DFT results

Crystal & Functional & Remark & Energy of adsorbed O [eV] \\
\hline
Cu(111) at 400 °C and 100 Pa & VASP (RPBE) & counted from water less hydrogen & 1.02 \\
Ru₃Pt/Ru(0001) at 175 °C and 1000 Pa & RPBE & counted from water less hydrogen & -0.12 \\
Rh/Ru(0001), 90 °C, 100 Pa & VASP (RPBE) & counted from water less hydrogen & 0.77 \\
−2% strained Rh₃Pt/Ru(0001) surface at 10000 Pa and 200 °C & VASP (RPBE) & counted from water less hydrogen & 0.97 \\
Os(0001) at +2% strain, 25 °C, 1000 Pa & RPBE & counted from water less hydrogen & -0.20 \\
Pd/Ir/Ru(0001) at −1.5% strain, 25 °C, 10 Pa & our DFT code (PBE) & counted from water less hydrogen & 1.79 \\
−1.5% strained Os₃Pd/Os(0001) surface at 1 Pa and 25 °C & VASP (RPBE) & counted from water less hydrogen & -0.17 \\
Cu3Pd/Ir(111), 35 °C, 100 Pa & RPBE & counted from water less hydrogen & 0.81 \\
Cu/Ru(0001) at 230 °C and 3 Pa & RPBE & counted from water less hydrogen & 0.75 \\
−1%-strained Pt/Ru(0001) surface at 10000 Pa and 160 °C & VASP (RPBE) & counted from water less hydrogen & 1.95 \\
Os₃Re/Re/Ru(0001) surface (T = 400 °C, p = 100 Pa) & RPBE & counted from water less hydrogen & -0.35 \\
−1% strained Os₃Au/Ru(0001) surface at 100 Pa and 150 °C & RPBE & counted from water less hydrogen & -0.13 \\